[PBE] SnSiO4 [I-4] (remark: doubtful): orientationally averaged effective hole mass (harmonic average) = 4.524 mₑ
[PBEsol] SnWO5 [Pmc2_1], +2% uniaxial strain along [001], other dimensions held: orientationally averaged effective hole mass (harmonic average) = 4.622 mₑ, strain energy per atom = 0.597 meV per atom, uniaxial stress (+ tensile, − compressive) = 0.632 GPa
[r²SCAN+rVV10] WMo3SeTe7 [P3m1], -0.75% biaxial strain in the (0001) plane: orientationally averaged effective hole mass (harmonic average) = 1.540 mₑ, strain energy per atom = 1.462 meV per atom, mean in-plane normal stress in the tension-positive convention = -1.263 GPa
[PBEsol] InAl3N4 [P3m1], at 5 GPa: orientationally averaged effective hole mass (harmonic average) = 0.726 mₑ
[r2SCAN] Pb2SSe [P4/nmm]: orientationally averaged effective hole mass (harmonic average) = 0.148 mₑ
[PBE] cubic HfO2 [Fm-3m]: orientationally averaged effective hole mass (harmonic average) = 0.725 mₑ
[PBEsol] Y6MoO12 [R-3]: orientationally averaged effective hole mass (harmonic average) = 2.293 mₑ
[PBEsol] potassium tetrafluoroaluminate [I-4m2], on the lattice of KGaF4: orientationally averaged effective hole mass (harmonic average) = 4.026 mₑ